First-principles data

Crystal  System  Method  Remark  Result
freestanding (111)-oriented ZrO₂ thin film 6 cation layers thick, cut from the ferroelectric orthorhombic Pca2_1 phase  polar c axis, 1×2 supercell, 2 OH⁻ adsorbed on the positive surface and as many H⁺ on the negative surface per 92 Å² cell  one-shot HSE06 on r2SCAN+rVV10 orbitals and geometries  not checked against measurements  surface formation energy (mean of both faces, relative to the crystal and free H2O at 0 K) 0.91 J/m2; total energy referenced to the bulk monoclinic (P21/c) crystal and isolated H₂O molecules at T = 0 K 279.3 meV per cation; bulk energy difference ΔE, parent phase minus monoclinic (P21/c) phase 62.4 meV per cation; H₂O uptake energy of the bare film, normalised to the number of charge pairs placed on its faces (negative if favourable) -2.051 eV
freestanding (1̄01)-oriented monoclinic HfO₂ (P21/c) thin film with a thickness of 8 cation layers  biaxial strain ε = +3%, bare surfaces  r2SCAN on r2SCAN+rVV10 geometries  not checked against measurements  surface formation energy (mean of both faces, relative to the equally strained crystal) 1.46 J/m2; excess energy over the strain-free bulk monoclinic polymorph (P21/c) 487.6 meV per cation; E_rel of the parent bulk at equal strain (ref. unstrained bulk m-phase, P21/c) 67.8 meV per cation; magnitude of the vacuum-level step across the film 0.00 eV
freestanding (101)-oriented Hf₀.₅Zr₀.₅O₂ thin film 12 cation layers thick, cut from the ferroelectric orthorhombic Pca2_1 phase  polar along c, Hf and Zr ordered in alternate layers, positive face with 3 adsorbed H₂O minus 1 H⁺, negative face with 3 adsorbed H₂O plus 1 H⁺, all per 37 Å²  r2SCAN on r2SCAN+rVV10 geometries  not checked against measurements  surface formation energy (mean of both faces, relative to the crystal and free H2O at 0 K) -0.14 J/m2; total energy referenced to the bulk monoclinic (P21/c) crystal and isolated H₂O molecules at T = 0 K 27.2 meV per cation; bulk energy difference ΔE, parent phase minus monoclinic (P21/c) phase 54.6 meV per cation; H₂O uptake energy per cell with respect to the clean slab (negative values favor uptake) -10.117 eV